Crystal	Symmetry	Case	Theory	Result
rhombohedral UN (uranium mononitride)	#166	point defect V_N[0]	DFT (r2SCAN)	net moment change per monovacancy (ΔM_vac) 0.00 Bohr magnetons
orthorhombic Co6Si2B	#44	-	DFT (r2SCAN)	maximum local moment m_max 1.59 Bohr magnetons; saturation magnetisation μ_0M_s 0.87 T; absolute DOS spin polarization at E_F 56 %; FM stabilisation energy against the most favourable competing order 4.1 meV per magnetic atom
LaNi4B	P6/mmm	(0001) surface, no spin	DFT (r2SCAN)	E_surf 1.67 J/m^2
orthorhombic Y2Te5	#63	-	r²SCAN+rVV10	sliding barrier ΔE_slide 3.93 meV/Å²; sliding barrier ΔE_slide (larger value if there are two inequivalent gaps) 3.93 meV/Å²
triclinic La2Mo2O9 (lanthanum dimolybdate)	#1	-	DFT (r2SCAN)	magnetic moment per atom 0.00 μB/atom
tetragonal Hf2Si (dihafnium silicide)	#140	(111) facet	DFT (r2SCAN)	work function φ 3.83 eV
trigonal VTi4Si3	#162	(0001) facet	DFT (r2SCAN)	work function φ 3.36 eV
tetragonal Cu3SbTe4	#121	-	DFT (r2SCAN)	average volume per atom 27.9 Å3/atom
hexagonal TaInSe2	#187	-	DFT (r2SCAN)	mass per unit volume 7.89 g/cm3; energy relative to the most stable decomposition products -13 meV atom⁻¹; cohesive energy E_c 4.60 eV atom⁻¹; N(E_F) 0.39 per eV per atom
rhombohedral Fe9Lu2Er	#166	-	DFT (r2SCAN)	bulk elastic modulus 121 GPa
tetragonal Pb2IBrF2	#129	-	optB86b-vdW	calculated energy band gap 1.95 eV
Pd7Au5	C2/m	(100) surface	DFT (r2SCAN)	E_surf 1.37 J/m^2
tetragonal Ru5Ta3B2	#127	point defect C_i	DFT (r2SCAN)	binding energy of a single interstitial C atom -1.81 eV; volume change on inserting one C atom 8.2 Å3; total magnetic moment of the cell with one extra C atom relative to the pristine cell 0.00 Bohr magnetons
monoclinic In3SbS2	#9	-	r²SCAN+rVV10	magnetic moment per atom 0.00 μB/atom
InGe2SbTe5	P3m1	-	HSE06 with spin-orbit coupling	calculated energy band gap 0.00 eV
Cu2ZnGeTeS3	Cm	Mo on Cu's site	r²SCAN, against HSE06's band edges	donor transition level below the conduction band minimum 0.36 eV; defect acceptor level above the valence band edge 1.00 eV; depth ΔE of the deepest defect level from the closer of E_c and E_v 0.44 eV; defect-related photoluminescence (PL) peak energy 0.43 eV; classical energy barrier to non-radiative capture at the defect 0.17 eV
SrIrIn2	Cmcm	(010) surface	DFT (r2SCAN)	E_surf 0.73 J/m^2
orthorhombic TmCrO3 (thulium chromite)	#62	-	r²SCAN+U	formation energy from the elements -3.29 eV atom⁻¹
orthorhombic zinc silicon nitride	-	-	DD-RSH-CAM with spin-orbit coupling	calculated energy band gap 5.61 eV
sulvanite-type copper tantalum selenide	#215	-	a fit to the RPA's screening (on r²SCAN's bands)	screening parameter 1.25 Å⁻¹
monoclinic Bi2P4O13	#15	-	DFT (r2SCAN)	mass per unit volume 4.70 g/cm3; energy relative to the most stable decomposition products -12 meV atom⁻¹; cohesive energy E_c 5.05 eV atom⁻¹
AgCu8B8C31N32	Cm	-	r²SCANh	formation energy from the elements 0.27 eV atom⁻¹
AlSb15Br48	Cm	(130) surface	r²SCAN+rVV10	E_surf 0.16 J/m^2
BaS4O13	C2/c	-	PBE0	average volume per atom 15.4 Å3/atom